Calculated properties

At the rVV10 level, NbMo$_3$Se$_7$Te in P3m1, no. 156 (under an applied pressure of 4.5 GPa) shows an atomic volume of 20.6 Å3/atom. At the rVV10 level, germyl chloride in Cmc2$_1$, no. 36 shows an atomic volume of 15.5 Å3/atom. At the r2SCAN+rVV10 level, Sc$_6$TaNbO$_2$ in Fm$\bar{3}$m, no. 225 shows an atomic volume of 17.2 Å3/atom. According to HSE, Cs$_2$KMoBr$_3$F$_3$ in Fmm2, no. 42 has an atomic volume of 29.4 Å3/atom.